Computed values

ScNi2Si2 in I4/mmm, tetragonal was studied in r²SCAN, where its mean atomic volume equals 13.7 Å^3/atom.